Calculated properties

Q: What does r²SCAN+rVV10 give for monoclinic Mg₂P₂O₆·10H₂O [Cm]?
A: The V/N is 8.1 Å³/atom.

Task: estimate the r²SCAN result for TaSiN3 [Pc].
Answer: V/N 11.8 Å³/atom

Q: What does r²SCAN+rVV10 give for orthorhombic Fr₃KPt₂BiSb₃ [Pmn2₁]?
A: The V/N is 38.2 Å³/atom.

Q: What does r²SCAN give for monoclinic MnCoGe₂ [C2/m]?
A: The V/N is 14.2 Å³/atom.